[TPSS] In5PAs4 [Cm]: mean atomic volume = 28.7 Å3/atom